DFT results

DFT (PBEsol) run on (101) surface of α-cristobalite SiO2 with 4.9 Q³ silanols/nm², band of the Si-O stretch of OH bonded to Si (mixed with the motion of the slab's own bonds; bend of OH bonded to Si; the higher in wavenumber of 2 such; 2 modes per cell) at the reacting site after the step O-SiH2I* + H2O → O-SiH2(OH)* + HI (earlier: SiH2I2 binds at O-H and loses I as HI), 1.6 nm² per periodic cell (remark: not checked against measurements; the product may have lower forms) finished: infrared intensity (per cell, field normal to the surface) = 95 km/mol